DFT results

1. a-Ga-Zn-O (cation ratio Ga:Zn = 1:2), Zn atom (bonded to 4 O at 1.94 to 2.00 Å), sample 1, generated by quenching, no defect introduced: HSE06 on r²SCAN geometries (remark: such values missed their lab check; a learned potential made the glass) quadrupole coupling C_Q of ⁶⁷Zn 16.6 MHz
2. Al-terminated Al₃Ti(110) slab with As substituted at one Al site 1.1 Å below the surface: BEEF-vdW on rescaled rev-vdW-DF2 geometries (remark: the same calculation in rev-vdW-DF2 missed its lab check on pure metals) substitution energy (As taken from gaseous AsH3 minus 3/2 H2, Al returned to solid Al) -1.09 eV, segregation energy (from the like site 4.0 Å deep, negative if this site is favored) -0.15 eV